Calculated properties

monoclinic NaRhF5 (space group C2/c); r²SCAN; Weiss constant θ -7.5 K